Computed values

Compound, Space group, System, Functional, Remark, Density of states within about 0.4 eV of the Fermi energy [states/eV per atom]
Sn2AgPdBa, Cmme, -, HISS, -, 0.401
In4AgSbSe8, R3m, "neutral vacant Se site (next to 3 In and 1 Sb), 28-atom cell", HSE06, -, 0.017
HfPt9Sn2, P4/mmm, "Au substituting for Pt (site 3 of 4), 1 in 36", r²SCAN+SOC, -, 0.263
W8ZnN9, R3m, close pair, r2SCAN, "doubtful: the average over energy may be far from the value at the Fermi level itself, and can even change the other way", 0.396
TiSn3S7Te, P3m1, "Se substituting for S (site 2 of 7), 1 in 21", MS-B86bl, -, 0.290
Zn2Al3, P-3m1, -, PBEsol, -, 0.367
D022 niobium trialuminide, -, -, SCAN, -, 0.159
Hf4VC5, I4/mmm, "neutral V vacancy, 50-atom cell", HSE06, -, 0.116